Calculated properties

Q: What does PET-OMAD-S (machine-learned potential) give for strontium metatantalate (SrTa2O6) in P4/mmm (+2% equibiaxial strain in (001), other strain components zero)?
A: The E(ε) − E(0) is 15.79 meV atom⁻¹ and the half-trace of the in-plane stress tensor (compression negative) is 8.846 GPa.

Task: estimate the r2SCAN+D3(BJ) result for KOsOCl4 in C2/m (under uniaxial strain of +1.6% in the [010] direction) (remark: doubtful).
Answer: E(ε) − E(0) 3.894 meV atom⁻¹

Task: estimate the PET-MAD-S 1.6 (machine-learned potential) result for IrIn2 in Fddd ((001) in-plane biaxial strain of +1.5%).
Answer: E(ε) − E(0) 5.753 meV atom⁻¹ and half-trace of the in-plane stress tensor (compression negative) 3.004 GPa

Q: What does r2SCAN give for Ti3MoAl2 in P-3m1 (uniaxial strain ∥ [0001]: +1.5%, transverse dimensions constant)?
A: The E(ε) − E(0) is 2.660 meV atom⁻¹ and the uniaxial stress σ (positive in tension) is 4.028 GPa.

Q: What does CHGNet 0.3.0 (machine-learned potential) give for IrWO4 in I41md (under uniaxial strain of -1.6% in the [100] direction)?
A: The E(ε) − E(0) is 2.623 meV atom⁻¹ and the uniaxial stress σ (positive in tension) is -4.516 GPa.

Q: What does PBEsol give for Ga4As3Bi in P-43m (applied [001]–[110] shear of +3%) (remark: doubtful: the k-mesh, or the interpolation on it, may be too coarse)?
A: The E(ε) − E(0) is 2.635 meV atom⁻¹ and the shear stress σs is 1.218 GPa.

Task: estimate the MACE-MPA-0 (machine-learned potential) result for SrB2PbO6 in R-3 ((0001) in-plane biaxial strain of +1.5%).
Answer: E(ε) − E(0) 3.457 meV atom⁻¹ and half-trace of the in-plane stress tensor (compression negative) 2.791 GPa

Q: What does PET-OMat-S (machine-learned potential) give for MnCo5Ga2 in I4/mmm ((110) in-plane biaxial strain of -1%)?
A: The E(ε) − E(0) is 1.276 meV atom⁻¹ and the half-trace of the in-plane stress tensor (compression negative) is -1.707 GPa.

Q: What does PBEsol+D3(BJ)-ATM give for LaBi2O4Cl in P4/mmm ((001) in-plane biaxial strain of +1%)?
A: The E(ε) − E(0) is 2.343 meV atom⁻¹ and the half-trace of the in-plane stress tensor (compression negative) is 2.199 GPa.

Q: What does MACE-MPA-0 (machine-learned potential) give for Ga2Al6N6AsP in Cm (+3% uniaxial strain along [100])?
A: The E(ε) − E(0) is 6.326 meV atom⁻¹ and the uniaxial stress σ (positive in tension) is 5.233 GPa.

Q: What does GAM give for UNi5 in F-43m (+3% biaxial strain in the (001) plane, other dimensions held)?
A: The E(ε) − E(0) is 20.53 meV atom⁻¹ and the half-trace of the in-plane stress tensor (compression negative) is 8.584 GPa.

Task: estimate the PBEsol result for Y6ScInN8 in C2/m (-1% biaxial strain in the (001) plane).
Answer: E(ε) − E(0) 3.424 meV atom⁻¹ and half-trace of the in-plane stress tensor (compression negative) -3.923 GPa

Task: estimate the CHGNet 0.3.0 (machine-learned potential) result for NiAs-type aluminum arsenide ((0001) in-plane biaxial strain of -1%).
Answer: E(ε) − E(0) 1.367 meV atom⁻¹ and half-trace of the in-plane stress tensor (compression negative) -1.317 GPa

Task: estimate the r2SCAN result for TiSn3S6Se2 in C2 ((100) in-plane biaxial strain of -0.8%).
Answer: E(ε) − E(0) 0.741 meV atom⁻¹ and half-trace of the in-plane stress tensor (compression negative) -0.555 GPa

Task: estimate the rigid-ion Morse (force field) result for high-temperature hexagonal barium monoaluminate ((0001) in-plane biaxial strain of +1.2%).
Answer: E(ε) − E(0) 2.188 meV atom⁻¹ and half-trace of the in-plane stress tensor (compression negative) 1.938 GPa

Task: estimate the HSE06 result for Mn4N in Pm-3m (+1.6% uniaxial strain along [111]) (remark: doubtful).
Answer: E(ε) − E(0) 1.804 meV atom⁻¹ and uniaxial stress σ (positive in tension) 2.425 GPa